DFT results

| Compound | Case | Theory | Remark | Result |
|---|---|---|---|---|
| SnCl4 + CH3OH → Sn(CH3O)Cl3 + HCl (gas-phase protonolysis) | - | PBE0-D3(BJ)//ωB97X-D3(BJ) | - | heat of reaction ΔH at 298 K 54.7 kJ/mol |
| gas-phase reaction SiMe3(OEt) + NH3 → SiMe3(NH2) + EtOH | - | ωB97M-V//PBE0-D3(BJ) | not checked against measurements | heat of reaction at 298 K (ΔH, negative if exothermic) 51.3 kJ/mol; reaction free energy at 298 K and 1 bar 45 kJ/mol; reaction free energy at 500 K and 1 bar 38 kJ/mol; reaction free energy at 700 K and 1 bar 30 kJ/mol |
| gas-phase reaction Rh(acac)3 + H2 → RhH(acac)2 + Hacac | acac: acetylacetonato | ωB97M(2)//PBE0-D3(BJ) | not checked against measurements | heat of reaction at 298 K (ΔH, negative if exothermic) 76.1 kJ/mol |
| the gas-phase ligand exchange IrF6 + BH3 → IrHF5 + BH2F | - | PW6B95-D3(BJ)//ωB97X-D3(BJ) | not checked against measurements; strong spin-orbit coupling is left out | heat of reaction ΔH at 298 K -164.6 kJ/mol |
| gas-phase reaction Hf(NEt2)4 + NH3 → Hf(NH2)(NEt2)3 + HNEt2 | - | PBE0-D3(BJ) | not checked against measurements | heat of reaction at 298 K (ΔH, negative if exothermic) 3.2 kJ/mol; reaction entropy ΔSr (298 K, 1 bar) 42 J/(mol K) |
| ligand redistribution IrH(CO)4(g) + Al(CH3)3(g) → Ir(CH3)(CO)4(g) + AlH(CH3)2(g) | - | PBE0-D3(BJ)//ωB97X-D3(BJ) | not checked against measurements | heat of reaction ΔH at 298 K 75.9 kJ/mol |
| gas-phase reaction cyclo[CH(SiH3)CHCHCHCH] → cyclo[C(SiH2)CHCHCHCH] + H2 | - | ωB97M(2)//PBE0-D3(BJ) | not checked against measurements | ΔH_rxn at 298 K 190.1 kJ/mol |
| gas-phase reaction SiH3I → SiHI + H2 | - | CCSD(T)//PBE0-D3(BJ) | not checked against measurements | ΔH_rxn at 298 K 186.3 kJ/mol |
| gas-phase reaction Cl2 → 2 Cl | - | r2SCAN-D4//PBE0-D3(BJ) | not checked against measurements | ΔH_rxn at 298 K 242.1 kJ/mol |
| the gas-phase reaction Mo(cyclo[CH2CHCHCHCHCHCH])(CO)2 + cyclo[NHSiH2NHSiH2] → MoH(cyclo[CH2CHCHCHCHCHCH])(cyclo[NSiH2NHSiH2])(CO)2 | second reactant: a molecular model of a silazane ring of two Si; surface modeled: silicon nitride | ωB97M-V//ωB97X-D3(BJ) | not checked against measurements; a structure keeps a stray imaginary mode | heat of reaction ΔH at 298 K -57.2 kJ/mol; reaction free energy ΔG at 100 °C and 1 bar 6.9 kJ/mol; reaction free energy ΔG at 200 °C and 1 bar 25.2 kJ/mol; reaction free energy ΔG at 300 °C and 1 bar 43.5 kJ/mol; reaction free energy ΔG at 400 °C and 1 bar 61.8 kJ/mol |
| gas-phase reaction IrF3 + H2 → IrHF2 + HF | - | PBE0-D3(BJ) | not checked against measurements | heat of reaction at 298 K (ΔH, negative if exothermic) -111.4 kJ/mol; reaction entropy ΔSr (298 K, 1 bar) 16 J/(mol K) |
| gas-phase reaction LaI3 + H2O → LaI2(OH) + HI | - | ωB97M-V//PBE0-D3(BJ) | not checked against measurements | heat of reaction at 298 K (ΔH, negative if exothermic) 22.8 kJ/mol; reaction free energy at 298 K and 1 bar 18 kJ/mol; reaction free energy at 500 K and 1 bar 14 kJ/mol; reaction free energy at 700 K and 1 bar 9 kJ/mol |
| gas-phase reaction SiI4 + HF → SiFI3 + HI | - | PBE0-D3(BJ) | - | heat of reaction at 298 K (ΔH, negative if exothermic) -40.5 kJ/mol; reaction entropy ΔSr (298 K, 1 bar) 19 J/(mol K) |
| gas-phase reaction Hf(CH3O)(MeCp)2(CH3) + B(OH)(OSiH3)2 → Hf(OB(OSiH3)2)(MeCp)2(CH3) + CH3OH | second reactant: a molecular model of boron's hydroxyl; surface modeled: silica | ωB97M-V//ωB97X-D3(BJ) | not checked against measurements | heat of reaction ΔH at 298 K -25.9 kJ/mol; reaction free energy ΔG at 100 °C and 1 bar -14.3 kJ/mol; reaction free energy ΔG at 200 °C and 1 bar -10.9 kJ/mol; reaction free energy ΔG at 300 °C and 1 bar -7.4 kJ/mol; reaction free energy ΔG at 400 °C and 1 bar -3.8 kJ/mol |
| ligand redistribution SiF4(g) + AlCl3(g) → SiClF3(g) + AlCl2F(g) | - | CCSD(T)//ωB97X-D3(BJ) | not checked against measurements | heat of reaction ΔH at 298 K 33.6 kJ/mol |
| the gas-phase reaction Al(C2H5)2(CH3) → Al(C2H5)(CH2)(CH3) + CH3 | - | rev-vdW-DF2//PBE0-D3(BJ) | not checked against measurements | ΔH_rxn at 298 K 339.3 kJ/mol |
| gas-phase reaction SiH3N(CH3)2 → HN(CH3)2 + SiH2 | - | r2SCAN-D4//PBE0-D3(BJ) | not checked against measurements | ΔH_rxn at 298 K 290.0 kJ/mol |
| the gas-phase protolysis AlH(CH3)2 + HI → AlH(CH3)I + CH4 | - | PW6B95-D3(BJ)//ωB97X-D3(BJ) | - | heat of reaction ΔH at 298 K -160.3 kJ/mol |
| ligand redistribution ScCl3(g) + Al(C2H5)3(g) → Sc(C2H5)Cl2(g) + Al(C2H5)2Cl(g) | - | CCSD(T)//ωB97X-D3(BJ) | not checked against measurements | heat of reaction ΔH at 298 K 21.5 kJ/mol |
| gas-phase reaction Se(OMe)2 + NH3 → Se(NH2)(OMe) + MeOH | - | ωB97M(2)//PBE0-D3(BJ) | not checked against measurements | heat of reaction at 298 K (ΔH, negative if exothermic) -2.1 kJ/mol |
| the gas-phase reaction Al(dmap)I2 → Al(dmap)I + I | dmap: 1-dimethylamino-2-propoxide | r2SCAN+rVV10//PBE0-D3(BJ) | not checked against measurements | ΔH_rxn at 298 K 353.1 kJ/mol |
| gas-phase reaction RhI3 → RhI2 + I | - | r2SCAN+rVV10//PBE0-D3(BJ) | not checked against measurements; a ground state's spin is unsure | ΔH_rxn at 298 K 182.0 kJ/mol |
| the gas-phase ligand exchange MoCl4 + Zn(C2H5)2 → Mo(C2H5)Cl3 + Zn(C2H5)Cl | - | CCSD(T)//ωB97X-D3(BJ) | not checked against measurements | heat of reaction ΔH at 298 K -66.7 kJ/mol |
| gas-phase reaction Al(C2H5)2(dmap) → AlH(C2H5)(dmap) + C2H4 | dmap: 1-dimethylamino-2-propoxide | r2SCAN+rVV10//PBE0-D3(BJ) | the same calculation in ωB97M-V missed its lab check | ΔH_rxn at 298 K 125.0 kJ/mol |
| gas-phase reaction AlBrI2 → AlBrI + I | - | rev-vdW-DF2//PBE0-D3(BJ) | not checked against measurements | ΔH_rxn at 298 K 302.5 kJ/mol |
| the gas-phase reaction MoO2Cl2 + C6H5OH → MoO2(OC6H5)Cl + HCl | second reactant: a molecular model of a phenolic hydroxyl; surface modeled: an oxidised carbon mask, or a resist | r2SCAN-D4//ωB97X-D3(BJ) | not checked against measurements | heat of reaction ΔH at 298 K 11.4 kJ/mol |
| gas-phase reaction SbH2(NEtMe) → SbH + HNEtMe | - | ωB97M(2)//PBE0-D3(BJ) | not checked against measurements | heat of reaction at 298 K (ΔH, negative if exothermic) 76.3 kJ/mol |
| the gas-phase reaction BiEt3 + H2O → BiEt2(OH) + C2H6 | - | PBE0-D3(BJ) | not checked against measurements | heat of reaction at 298 K (ΔH, negative if exothermic) -30.9 kJ/mol; reaction entropy ΔSr (298 K, 1 bar) 17 J/(mol K) |
| the gas-phase reaction RuO4 + Si(NH2)3 → RuO3 + Si(O)(NH2)3 | second reactant: a molecular model of a K centre, which is a threefold Si with an unpaired electron; surface modeled: silicon nitride | PBE0-D3(BJ)//ωB97X-D3(BJ) | not checked against measurements; the pair has a much lower bound form, so the molecule may stay on the site instead | heat of reaction ΔH at 298 K -123.2 kJ/mol |
| gas-phase reaction TeHCl → Te + HCl | - | PBE0-D3(BJ) | not checked against measurements; spin-orbit coupling is treated only roughly | heat of reaction at 298 K (ΔH, negative if exothermic) 97.6 kJ/mol; reaction entropy ΔSr (298 K, 1 bar) 97 J/(mol K) |
| gas-phase reaction Al(CH3)3 + Si(OOH)(OSiH3)3 → Al(OOSi(OSiH3)3)(CH3)2 + CH4 | second reactant: a molecular model of a hydroperoxide; surface modeled: silica | r2SCAN-D4//ωB97X-D3(BJ) | not checked against measurements; the new group bends back onto the metal, which a surface may not allow | heat of reaction ΔH at 298 K -198.0 kJ/mol |
| vapor-phase conversion of MoCl4 into Mo(SiH3)2Cl4 via Si2H6 oxidative addition | - | ωB97M-V//ωB97X-D3(BJ) | this method missed its lab check on transition metals' reaction enthalpies | heat of reaction ΔH at 298 K 108.7 kJ/mol; reaction free energy ΔG at 100 °C and 1 bar 176.7 kJ/mol; reaction free energy ΔG at 200 °C and 1 bar 194.6 kJ/mol; reaction free energy ΔG at 300 °C and 1 bar 212.3 kJ/mol; reaction free energy ΔG at 400 °C and 1 bar 229.7 kJ/mol |